We ran HSE06 on monoclinic Y3ScAl4O12 (Pm) and found that its lattice constant a is 5.107 Å, its lattice constant b is 7.327 Å, its lattice constant c is 5.309 Å, its density is 5.112 g/cm³, its mean distance to the nearest neighbour is 1.957 Å and its β of the conventional cell is 90.30 °. When CaTiN2 (I-42d) is calculated with PBEsol, the density is 3.435 g/cm³, the mean distance to the nearest neighbour is 2.034 Å, the lattice constant a is 5.359 Å, the lattice constant c is 7.809 Å and the mean distance from the Ca site to its 4 nearest neighbours is 2.387 Å. When HfTaCoSi2 (I-4m2) is calculated with PBEsol, the magnetic moment is 0.2 μB per atom. When monoclinic La2Si2O7 (C2/m) is calculated with HSE06, the calculated band gap is 6.3 eV. We ran r²SCAN on monoclinic CrMoP8 (C2) and found that its mean distance from the Mo site to its 6 nearest neighbours is 2.413 Å. We ran r²SCAN+SOC on tetragonal AuCu2Hg (I-4m2) and found that its formation energy is 0.0 eV per atom. We ran HSE06 on Na2ZnMnCl6 (R3) (on the lattice of Na2CdMnCl6) and found that its largest spin moment on one atom is 4.577 μB. When trigonal ordered Cs0.5K0.5GeAs (P3m1) is calculated with r²SCAN, the density is 4.416 g/cm³, the mean distance to the nearest neighbour is 2.859 Å, the lattice constant a is 3.949 Å, the lattice constant c is 13.00 Å and the mean distance from the Ge site to its 3 nearest neighbours is 2.567 Å.